Compound	Space group	Functional	E_f [eV per atom]
GeSb6I2	P-3m1	r2SCAN+rVV10	-0.1
Mn6Fe	I4/mmm, tetragonal	r2SCAN	0.0